Q: What does r²SCAN+rVV10 give for C24H32Cl2N8O2Pt (space group P-1)?
A: The 2p-projected electron count per C site in the occupied bands is 2.8, the carbon 2p band centre (filled states only, valence band top at zero) is -5.18 eV, the 2p-projected electron count per O site in the occupied bands is 4.0, the oxygen 2p band centre (filled states only, valence band top at zero) is -5.88 eV, the 3p-projected electron count per Cl site in the occupied bands is 5.5 and the chlorine 3p band centre (filled states only, valence band top at zero) is -2.30 eV.